α-Al2O3(0001) (hydroxylated, bridging OH: 15.3 nm⁻²), band of the O-H stretch of hydrogen-bonded OH bonded to two Al (2 modes per cell) at the reacting site before the step O-H* + (O)2MoF4* → (O)3MoF3* + HF (earlier: MoF6 binds at O-H and loses F as HF, then the grafted group loses F as HF to another O-H), 1.4 nm² cell | r2SCAN+rVV10 (remark: such values missed their lab check in r2SCAN+rVV10) | harmonic band position averaged over modes with intensities as weights 3652 cm^-1 | harmonic freq. (deuterated, H → D) 2660 cm^-1
amorphous In-Ga mixed oxide with a molar In-to-Ga ratio of 3:1, O atom (bonded to 3 In; 2.37 Å from the defect) at an O vacancy with one H 2.3 Å away (charge -1; as H on metal; the missing O was bonded to 3 In; the metals nearest to the vacant site are In at 1.3 Å, In at 2.0 Å, In at 2.5 Å, In at 3.7 Å and In at 3.8 Å) | DFT (r2SCAN) (remark: not checked against measurements; a learned potential made the glass; the structure isn't a minimum in HSE06; it may ionize in a larger cell; metals trap two of the electrons, and in HSE06 such forms are almost never as stable as charge +1; without the cell's charged background, about 0.2 eV higher per unit of positive charge; with the core hole its sign may differ) | initial-state oxygen 1s core-electron binding energy minus its mean value in the film without defects -0.29 eV | initial-state contribution to the O 1s binding energy shift, referenced to the same atom with no defect present -0.12 eV
amorphous In-Ga oxide (In:Ga = 1:1), O atom (bonded to 1 In and 2 Ga at 1.86 to 2.15 Å) (the lower in coupling of 2 such), defect-free, quenched sample 6 | DFT (r2SCAN) (remark: such values missed their lab check; a learned potential made the glass) | NQCC C_Q for ¹⁷O 4.30 MHz | asymmetry parameter η of the electric field gradient tensor 0.08
bixbyite diindium trioxide, complex formed by molybdenum at the indium position and aluminum at the indium position, charge +2, spin 1/2, on the In site with 6 O at a mean 2.18 Å and the In site with 6 O at a mean 2.19 Å, about C1 symmetry, nucleus: Mo with 6 O at 1.81 to 2.24 Å, part of the defect and with the most spin | hybrid DFT (HSE06) (remark: not checked against measurements) | ⁹⁵Mo nuclear quadrupole coupling constant -2.10 MHz | η_Q 0.65
gaseous InMe2Br, name: bromodimethylindium | binary-encounter-Bethe (BEB) theory on G0W0 levels//ωB97X-D3(BJ) (remark: this method missed its lab check) | maximum total ionisation cross section by electron impact 15.4 Å²
silylation channel of the gas-phase SiH3N(CH3)2 + Si2Cl6 reaction leading to SiH3SiCl3 + SiCl3N(CH3)2 | ωB97X-D3(BJ) | entropy of reaction at 298 K and 1 bar 14.6 J/(mol K) | reaction zero-point energy change ΔE_ZPE -0.1 kJ mol⁻¹
germanium (Ge), complex formed by substitutional sulfur and substitutional phosphorus, at the measured lattice, charge +1, C3v symmetry, local vibrational mode: the highest of 2, 2-fold degenerate | DFT (r2SCAN) | ν_harm 357 cm^-1 | harmonic mode frequency ω (64-site supercell, Brillouin zone sampled at one point) 353 cm^-1
gaseous TiH(vinyl)3, name: hydridotrivinyltitanium | binary-encounter-Bethe (BEB) theory on Hartree-Fock orbitals with an ωB97M-V threshold (remark: not checked against measurements) | electron-impact ionization rate constant (Maxwellian EEDF, T_e = 2 eV) 6.5e-16 m³/s | electron-impact ionization rate constant (Maxwellian EEDF, T_e = 3 eV) 4.9e-15 m³/s | electron-impact ionization rate constant (Maxwellian EEDF, T_e = 5 eV) 2.9e-14 m³/s | electron-impact ionization rate constant (Maxwellian EEDF, T_e = 10 eV) 1.4e-13 m³/s
the gas-phase silylation Ga(CH3)3 + Si2Cl6 → Ga(SiCl3)(CH3)2 + SiCl3CH3 | PBE0-D3(BJ)//ωB97X-D3(BJ) (remark: not checked against measurements) | ΔH‡(298 K) relative to separated reactants on the singlet surface 96.6 kJ mol⁻¹
reaction CoCp(CO)2* → Co(cyclo[CCHCHCHCH])(CO)2* + H* on Co/Si-terminated CoSi2(110) | rev-vdW-DF2 (remark: this method missed its lab check; it probably has a faster way to split) | transition-state energy relative to the adsorbed reactant 0.99 eV | transition-state energy relative to the gas-phase reactant -0.82 eV
aluminium nitride (AlN), complex formed by yttrium at the aluminum position and titanium at the aluminum position, charge 0, spin 1/2, about Cs symmetry, nucleus: Al with 4 N at 1.87 to 1.91 Å, 2.95 Å from the atom with the most spin, mean of 2 alike | PBEsol on HSE06 geometries (remark: the isotropic part lacks core polarization) | ²⁷Al isotropic hyperfine coupling constant 3.07 MHz | axial part b of the aluminum-27 hyperfine interaction (A∥ = A_iso + 2b) 0.48 MHz
polar-oriented GaN with SiO2 overlayers, N atom (bonded to 1 Ge at 1.79 Å and 3 Ga at 1.97 to 2.01 Å; bonded to the added Ge; 1.6 Å into the GaN from the interface at the Ga face (0001) of GaN) at a Ga dangling bond (backed by three N) with Ge in place of the Ga (charge +2; 1.2 Å into the GaN from the interface at the Ga face (0001) of GaN) in a stack | r2SCAN ΔSCF on HSE06 geometries (remark: atoms' shifts narrowly missed their lab check; one small model of the interface) | N 1s XPS chemical shift relative to the average binding energy inside defect-free GaN 1.54 eV